- IGZO (InGaZnO4) in P2/m, no. 10, fluorine–lithium defect pair (FO–LiZn), ordered cation sublattice, most stable configuration taken separately for each charge state: HSEsol (remark: the supercell may bias an open shell's anisotropy; not checked against measurements) slope of the formation energy with tensile biaxial strain in the (001) plane (charge +1, Fermi level at the valence band top) -19 meV/%, slope of the formation energy with tensile strain under uniaxial stress along [100] (charge +1, Fermi level at the valence band top) -12 meV/%
- a free-standing (101) film of 6 cation layers cut from rutile (P42/mnm) TiO2, 2×1 cell, with 3 H2O taken up on each face per 50 Å² cell: r2SCAN+rVV10 (remark: not checked against measurements; sensitive to the arrangement of H) change from the bulk in the spacing between cation layers 1 and 2 (counted from the face with the higher vacuum level) -0.9 %, change from the bulk in the spacing between cation layers 2 and 3 (counted from the face with the higher vacuum level) 1.3 %, change from the bulk in the spacing between cation layers 3 and 4 (counted from the face with the higher vacuum level) -1.0 %, change from the bulk in the spacing between cation layers 4 and 5 (counted from the face with the higher vacuum level) 1.3 %, change from the bulk in the spacing between cation layers 5 and 6 (counted from the face with the higher vacuum level) -1.1 %
- Mg-substituted polar orthorhombic ZrO2 with Mg on 6.25% of cation sites and 3.12% of the O sites vacant to compensate it, biaxially strained (0%) (001) film, one Zr30Mg2O62 special quasi-random supercell, monodomain state, direction 1 the long axis and direction 3 the polar axis, with P measured from fluorite: r2SCAN (remark: not checked against measurements) elastic constant C11 291 GPa, elastic constant C22 374 GPa, elastic constant C33 377 GPa, elastic constant C23 127 GPa, elastic constant C13 84 GPa, elastic constant C12 124 GPa
- aluminum nitride (AlN), arsenic incorporated on the aluminum sublattice (AsAl), charge -1, spin 1/2, about Cs symmetry, nucleus: Al with 4 N at 1.87 to 1.88 Å, 3.2 Å from the atom with the most spin, mean of 2 alike: PBEsol on HSE06 geometries (remark: this charge is never the stable one; the isotropic part lacks core polarization) isotropic ²⁷Al hyperfine coupling a 7.10 MHz, axial ²⁷Al hyperfine coupling b (A∥ = a + 2b) 0.59 MHz